Calculated properties

ZnGeIn2O5 [P3m1] by DFT-LDA => average volume per atom 12.1 Å3/atom